compound; space group; case; method; remark; result
Mo3Si; Pm-3n; vacancy-mediated Sn diffusion, on Mo's site, paired with a vacancy of Mo, rich limits set by the pure elements or spontaneous vacancies, ignoring other compounds; PBEsol on r²SCAN geometries; "the same calculation in r2SCAN missed its lab check; an upper bound; diffusion in real samples may be far faster"; "Mo-rich activation energy for diffusion via equilibrium vacancies 4.21 eV; Si-rich activation energy for diffusion via equilibrium vacancies 3.72 eV"
Nb; Im-3m; vacancy-mediated Sb diffusion, on Nb's site, paired with a vacancy of Nb; optB86b-vdW on r²SCAN geometries; the same calculation in r2SCAN missed its lab check on differences between solutes; "activation energy of diffusion with equilibrium vacancies 3.18 eV; activation energy of diffusion at a fixed vacancy concentration 0.38 eV"
NiSi; Pnma; Ir migration by the vacancy mechanism, starting from Ir on Si's site and a vacancy of Si, whose lowest pair has Ir moved to Ni's site, axes b < a < c, rich limits set by the pure elements or spontaneous vacancies, ignoring other compounds; r²SCAN; "this method missed its lab check; diffusion in real samples may be far faster"; "Ni-rich activation energy for diffusion via equilibrium vacancies 1.28 eV; Si-rich activation energy for diffusion via equilibrium vacancies 2.23 eV"
Au; Fm-3m; vacancy-mediated W diffusion, on Au's site, paired with a vacancy of Au; PBEsol on r²SCAN geometries; the same calculation in r2SCAN missed its lab check on differences between solutes; "activation energy of diffusion with equilibrium vacancies 2.49 eV; activation energy of diffusion at a fixed vacancy concentration 1.83 eV"